Q: What does r²SCAN give for HgTl2PbBr4 [C2/m, monoclinic]?
A: The average distance between Tl and its 8 nearest neighbours is 3.408 Å.